First-principles data

According to ωB97M-V/SMD//B3LYP-D4, the third intermediate in the aqueous cleavage of the Sn-O bond of Sn(CH3)2(OH)-OSn(OH)2CH3 (a cluster model of a tin-oxo resist) by HF2⁻ (3 further explicit waters, etchant at 1 mol/L, a path on which the metal first binds the new group; at this point: with the bond whole and a new group other than water on the metal) has a Sn-O Wiberg bond order (bond to the leaving group) of 0.54, an intrinsic atomic orbital charge on the central Sn of 1.79 e and an intrinsic atomic orbital charge on the leaving O of -0.87 e.